h-BN in No. 194, Vac_B-O_N associate, at the measured lattice, charge 0, spin 1, about C2v symmetry, nucleus: B with 3 N at 1.44 to 1.45 Å, 3.7 Å from the atom with the most spin, mean of 2 alike, the lower in isotropic coupling's size of 2 such by HSE (remark: in a test radical the isotropic part was over 25% off the all-electron value) → ¹¹B isotropic HFCC 4.57 MHz, axial part b of the boron-11 hyperfine tensor (where A∥ = a + 2b) 0.75 MHz